Calculated properties

## SrCu3O4 [P4/mmm]
MS1 results
calculated bandgap: 0.0 eV

## LiLu2FeO6 [R-3], spins parallel
r2SCANh results
magnetic moment per atom: 0.3 μB/atom

## Li9BiSb2 [Immm], +0.75% biaxial strain in the (001) plane
evGW@r2SCAN results
remark: doubtful: the k-mesh, or the interpolation on it, may be too coarse
calculated bandgap: 1.1 eV

## Mn2Fe5Pd3 [P2/m]
MACE-MPA-0 (machine-learned potential) results
average volume per atom: 13 Å³ per atom

## ordered PbZr0.5Ti0.5O3 [Pmm2], +1.5% biaxial strain in the (001) plane
PBEsol results
E(ε) − E(0): 3.541 meV per atom
direction-averaged in-plane stress σip (positive for tension): 3.003 GPa

## CaCoGe [Pnma], at 6 GPa
LDA results
remark: doubtful: it includes the strain energy of another functional's geometry
enthalpy difference with respect to the P4/nmm structure: 24.24 meV per atom

## LaAlTiO5 [C2/c], +1.5% biaxial strain in the (001) plane
HSE06 results
average volume per atom: 13 Å³ per atom

## VHf3S4Te4 [P3m1], +1.2% shear strain between [11-20] and [0001]
LDA results
magnetic moment per atom: 0.1 μB/atom

## Cd2SiO4 (cadmium orthosilicate) [I4/mmm]
PBEsol results
stiffness matrix element C33: 268.8 GPa
stiffness matrix element C44: 68.51 GPa
VRH Poisson's ratio: 0.331
speed of sound (longitudinal, polycrystalline): 6.408 km/s
shear sound speed (polycrystalline): 3.222 km/s
Debye temperature ΘD from the average sound velocity: 491.3 K

## Sn8TeO7 [Cm]
r2SCAN+rVV10 results
formation enthalpy: -1.2 eV per atom

## BaCdSeTe [R3m]
TASK results
direction-averaged hole mass mh (harmonic mean): 0.591 m_e

## montroydite (mercury monoxide) [Pnma], -2.4% biaxial strain in the (010) plane
r2SCAN+D3(BJ) results
electron effective mass: 0.82 m_e

## Nb2Fe3 [I4/mmm]
PBEsol results
near-Fermi-level density of states (DOS, window half-width ≈ 0.2 eV): 0.813 states/eV per atom
DOS spin polarization near EF: 20.47 %
maximum atom-resolved spin moment: 2.022 Bohr magnetons

## CoPdAs [P4/nmm]
LDA results
formation enthalpy: -0.4 eV per atom

## BaPd2Sb2 [I4/mmm], +3.6% uniaxial strain along [100]
r2SCAN results
near-Fermi-level density of states (DOS, window half-width ≈ 0.2 eV): 0.410 states/eV per atom
E(ε) − E(0): 9.496 meV per atom
uniaxial stress σ (positive in tension): 3.390 GPa

## C5H4F2OS2 [C2/c]
r2SCAN+D3(BJ)-ATM results
average volume per atom: 13 Å³ per atom

## Zr2Ti2CrN5 [Cm], spins up-up-down
LDA results
maximum atom-resolved spin moment: 1.718 Bohr magnetons

## MnCo2Zn3 [Cmmm]
MACE-MPA-0 (machine-learned potential) results
wavenumber of the lowest-lying optical phonon at the Brillouin zone centre (negative if imaginary): 103.2 cm⁻¹

## InB4N2Sb3 [R3m]
PET-OMat-S (machine-learned potential) results
remark: doubtful: it includes the strain energy of another functional's geometry
formation enthalpy: 0.6 eV per atom

## Ga5Al2As3Sb4 [R3m]
PET-OMat-S (machine-learned potential) results
stiffness matrix element C44: 28.30 GPa
VRH Poisson's ratio: 0.247
calculated Vickers hardness (empirical relation): 4.689 GPa
speed of sound (longitudinal, polycrystalline): 4.368 km/s
shear sound speed (polycrystalline): 2.532 km/s
Debye temperature ΘD from the average sound velocity: 277.9 K

## ordered Mg0.25Cd0.25Hg0.5Se [R3m], R3m order with 10% unlike pairs
r2SCAN results
formation enthalpy: -0.7 eV per atom

## Nb2TaC2 [C2/c]
WC results
remark: doubtful: it includes the strain energy of another functional's geometry
formation enthalpy: -0.7 eV per atom

## Ga2S2Te [I41md], +1% uniaxial strain along [100], other dimensions held
LAK results
direction-averaged hole mass mh (harmonic mean): 1.725 m_e

## TaV2 [Cmmm], -0.8% uniaxial strain along [100]
PBEsol+DMFT results
maximum PM-phase persistent d-shell moment: 0.435 Bohr magnetons
largest instantaneous d-shell magnetic moment: 1.931 Bohr magnetons
quasiparticle mass renormalisation: 1.300